Calculated properties

Q: What does r2SCAN on HSE06 geometries give for interstitial Nb in diamond cubic Si (Fd-3m) (charge +2, spin 3/2, about Td symmetry, nucleus: Si with 4 Si at 2.34 to 2.44 Å and 1 Nb at 2.49 Å, 2.49 Å from the atom with the most spin, mean of 4 alike) (remark: sensitive to the k-mesh)?
A: The net unpaired spin inside the atomic Voronoi polyhedron is 0.061 electrons.